{"formula": "BiCuOTe(100) surface", "sg": "No. 129", "case": "4.0 Å slab", "xc": "DFT (PBEsol)", "workfunction [eV]": 3.78}
{"formula": "Cu₂NbTi(110) surface", "sg": "No. 99", "case": "8.8 Å slab", "xc": "DFT (r2SCAN)", "density of states N(E) averaged over approximately EF ± 0.2 eV [states/eV per atom]": 0.826}
{"formula": "LiBiO3", "sg": "R-3", "case": "neutral Bi vacancy, 40-atom cell", "experiment": "undoped LiBiO3 (Pccn): optical gap = 1.63 eV (diffuse reflectance)", "xc": "hybrid DFT (HSE06)", "remark": "doubtful", "computed largest gap near EF [eV]": 1.234}
{"formula": "ordered Ni₆Al₀.₅Ga₀.₅Si", "sg": "No. 139", "xc": "PET-OMat-S (machine-learned potential)", "shear sound speed (polycrystalline) [km/s]": 3.365, "Debye temperature from elastic constants [K]": 503.3}
{"formula": "theta-Al₂O₃(001) surface", "sg": "No. 12", "case": "5.5 Å slab", "xc": "DFT (PBE)", "IP [eV]": 6.56}
{"formula": "B27-TiB(001) surface", "case": "11.3 Å slab", "xc": "DFT (PBEsol)", "mean nearest-neighbour (NN) spacing [Å]": 2.027, "height difference between the highest and lowest nuclei in the film [Å]": 10.23, "minimum nearest-neighbour distance [Å]": 1.738}
{"formula": "ordered Mg₀.₆Cd₀.₄O(010) surface", "sg": "No. 71", "case": "8.9 Å slab", "xc": "r2SCAN+D3(BJ)-ATM", "E_vac − E_CBM [eV]": 3.00}
{"formula": "YVO4", "sg": "I41/amd", "experiment": "band gap = 3.7 eV (host lattice of activated phosphor)", "xc": "PBE+U", "computed Eg (direct) [eV]": 3.118}